K$_5$OBrCl$_2$ (space group Immm, no. 71) by r2SCAN+rVV10 => average Bader volume of K 21.9 Å^3, average Bader volume of O 19.1 Å^3, average Bader volume of Br 51.4 Å^3, average Bader volume of Cl 39.5 Å^3
Li4(O2)9 (space group P21/c) by r2SCAN shifted to the HSE06 gap => long-wavelength limit of the optical refractive index n$_∞$ 2.17, electronic dielectric constant 4.71, n(589 nm) 0.62, birefringence in the long-wavelength limit 0.374, optical anisotropy Δn (589 nm) 0.271, photon energy hν at the 1 per micron onset of direct absorption 1.05 eV
PbGe(PO$_4$)$_2$ (space group C2/c, no. 15) by DFT (r2SCAN) => average Bader charge of Pb 1.58 e, average Bader charge of Ge 2.70 e, average Bader charge of P 3.89 e, average Bader charge of O -1.51 e
CaV$_2$(HPO$_4$)(PO$_4$)$_2$ (space group P2$_1$/c, no. 14) by r2SCAN+U => maximum local spin magnetic moment μ$_{spin}$ within a sphere 1.56 μ_B, energy of the most stable non-altermagnetic spin configuration with respect to the most stable altermagnetic one -0.5 meV per magnetic atom
filled skutterudite LaOs$_4$As$_{12}$ by DFT (r2SCAN) => N(E$_F$) including spin-orbit coupling 0.53 per eV per atom
In$_6$WO$_{12}$ (space group R$\bar{3}$, no. 148) by DFT (r2SCAN) => m$_e$* (∥ ab) 0.28 m0, electron effective mass along c 0.28 m0
Lu$_2$S$_3$ (space group Pnma, no. 62) by r2SCAN shifted to the HSE06 gap => calculated absorption onset relative to the band gap 0.65 eV, photon energy hν at the 10 per micron onset of direct absorption 2.95 eV, 589 nm absorption coefficient due to k-conserving transitions 0.87 per μm, photovoltaic efficiency limit of a 0.5 μm film from direct optical transitions 13.7 %
Ti3NbSb (space group P-1) by DFT (r2SCAN) => shear elastic modulus 52.6 GPa, E 138 GPa, Poisson ratio 0.31, ρ$_{calc}$ 6.61 g/cc, B 123 GPa, A^U 1.2